Calculated properties

Crystal & Case & Method & Remark & Bi 4f BE shift referenced to the bismuth-on-silicon defect with charge +1 [eV] \\
\hline
diamond cubic Si & defect pair of a N interstitial and a Bi substitutional, charge 0, atom: Bi with 4 Si at 2.62 to 2.83 Å, part of the defect & HSE06 ΔSCF on r2SCAN geometries & such values missed their lab check, which had only other elements; one k-point can split like atoms by about 0.3 eV; the frozen core may make Bi's shifts too large & -0.89 \\